Calculated properties

crystal & symmetry & system & functional & energy of formation [eV] \\
\hline
NaBe2BO4 & I-42m & neutral O vacancy, O-rich & DFT-r2SCAN & 6.4 \\
Ca$_2$Zn$_2$As$_2$S & No. 166 & neutral S vacancy (V$_\text{S}$), S-rich & r2SCAN+rVV10 & 5.4 \\
Cs12Ag5BiCuTa5Te20Se4 & F222 & neutral Ag vacancy, Ag-rich & r2SCAN+rVV10 & 1.3 \\
V$_2$W$_{10}$N$_{13}$ & No. 127 & neutral N vacancy (Vac$_\text{N}$), N-rich & DFT-r2SCAN & 0.8 \\
Cs6Ag3Ta2SbTe12 & C2/c & neutral Ag vacancy, Ag-rich & r2SCAN+rVV10 & 1.1 \\
Pt$_3$In$_5$ & No. 166 & neutral Pt vacancy (V$_\text{Pt}$), Pt-rich & DFT-r2SCAN & 1.4 \\
Zr$_{13}$Pd$_{11}$Cu$_2$Pb$_{13}$ & No. 146 & neutral Zr vacancy (V$_\text{Zr}$), Zr-rich & DFT-r2SCAN & -0.2 \\
Mn$_2$InN & No. 194 & neutral In vacancy (V$_\text{In}$), In-rich & DFT-r2SCAN & 0.4 \\
LaB7C3N4 & P63/m & neutral N vacancy, N-rich & DFT-r2SCAN & 6.3 \\
CuZn$_2$AlSe$_4$ & No. 121 & neutral Zn vacancy (V$_\text{Zn}$), Zn-rich & DFT-r2SCAN & 2.4 \\
LiZnTi$_4$O$_8$ & No. 216 & neutral O vacancy (V$_\text{O}$), O-rich & DFT-r2SCAN & 5.0 \\
TaNiPt$_2$ & No. 59 & neutral Ni vacancy (V$_\text{Ni}$), Ni-rich & DFT-r2SCAN & 1.0 \\
LaMnTi$_2$O$_6$ & No. 26 & neutral O vacancy (V$_\text{O}$), O-rich & DFT-r2SCAN & 5.8 \\
Hf$_3$Zr$_5$O$_{15}$ & No. 1 & neutral Zr vacancy (V$_\text{Zr}$), Zr-rich & DFT-r2SCAN & 1.7 \\
Hf5CN4 & R-3m & neutral N vacancy, N-rich & DFT-r2SCAN & 3.3 \\
Ca$_4$Sc$_7$HfZr$_4$AsS$_{23}$ & No. 1 & neutral S vacancy (V$_\text{S}$), S-rich & r2SCAN+rVV10 & 4.0 \\
Ag$_8$Ru$_8$O$_{27}$ & No. 1 & neutral O vacancy (V$_\text{O}$), O-rich & DFT-r2SCAN & 0.9 \\
Gd$_3$Al$_5$O$_{12}$ (gadolinium aluminum garnet) & No. 230 & neutral Al vacancy (V$_\text{Al}$), Al-rich & DFT-r2SCAN & 12.1 \\
Ta5Nb3C4 & P21/m & neutral C vacancy, C-rich & DFT-r2SCAN & 3.3 \\
Sc8Pt24B & P63mc & neutral Sc vacancy, Sc-rich & DFT-r2SCAN & 5.4 \\
LiBe$_2$GaSe$_4$ & No. 82 & neutral Ga vacancy (V$_\text{Ga}$), Ga-rich & DFT-r2SCAN & 4.7 \\
NbSbO$_5$ & No. 9 & neutral O vacancy (V$_\text{O}$), O-rich & DFT-PBEsol & 2.5 \\
Ni$_3$Nb$_7$O$_{20}$ & No. 2 & neutral O vacancy (V$_\text{O}$), O-rich & DFT-r2SCAN & 4.2 \\
MnFe$_5$Si$_4$ & No. 166 & neutral Fe vacancy (V$_\text{Fe}$), Fe-rich & DFT-r2SCAN & 0.6 \\